First-principles data

## interstitial hydrogen in amorphous InGaZnO₄ quenched at 3 K/ps, q = +1, hydroxyl site: O coordinated by In (2.19 Å), In (2.20 Å), In (2.29 Å), next O 1.74 Å away from H
DFT-r2SCAN results
remark: a learned potential made the glass; this method's wavenumbers just missed their lab check
calculated harmonic O-H stretch frequency: 3116 1/cm
length of the O–H bond: 0.997 Å
Bader net charge on hydrogen: 0.62 e